1. hydroxylated rutile SnO2(110), with 4.7 terminal OH and 4.7 bridging OH per nm², reaction O-SnBr3* + H2O → O-SnBr2(OH)* + HBr (co-reactant's ligand exchange; following O-H* + SnBr4 → O-SnBr3* + HBr; the grafted Sn is bonded to one O and one OH of the surface), 1.29 nm² cell: r²SCAN+rVV10 (remark: sensitive to the slab's thickness) net charge of the reacting Sn atom from Bader analysis of the transition state 2.21 e, net charge of the reacting Br atom from Bader analysis of the transition state -0.47 e, net charge of the reacting O atom from Bader analysis of the transition state -1.20 e, net charge of the reacting H atom from Bader analysis of the transition state 0.39 e